ZrRhPdAu [Pmmm], -0.8% uniaxial strain along [010] by PET-MAD-S 1.6 (machine-learned potential) => average volume per atom 16.3 Å3/atom
Ti2CuAg3 [P-6m2], +1.5% biaxial strain in the (11-20) plane by SevenNet-l3i5 (machine-learned potential) (remark: without LO-TO splitting) => highest optical phonon frequency at Γ 204 cm⁻¹
CO₂Ta₂W [Amm2, orthorhombic] by HISS+SOC => DOS near E_F (about ±0.2 eV) 0.395 states/eV per atom
Ge₂Ru [I4/mcm, tetragonal] by SevenNet-l3i5 (machine-learned potential) => Voigt–Reuss–Hill shear modulus 27.50 GPa, polycrystalline Young's modulus (Hill) 78.25 GPa, elastic constant C11 224.2 GPa, elastic constant C12 152.7 GPa, elastic constant C13 120.7 GPa, elastic constant C33 284.4 GPa